Computed values

Formula  Space group  Theory  Remark  Result
Sr4Ir4TlCdSi2  I4mm, tetragonal  PBEsol  -  electronic density of states near the Fermi level (within about 0.4 eV) 0.419 states/eV per atom; Voigt–Reuss–Hill shear modulus 34.52 GPa; VRH-averaged elastic modulus E 84.67 GPa; C11 147.4 GPa; C12 33.92 GPa; C13 24.84 GPa
SrRhGe3  I4mm, tetragonal  HSE06  without LO-TO splitting  highest-frequency Γ mode without LO–TO splitting 240 1/cm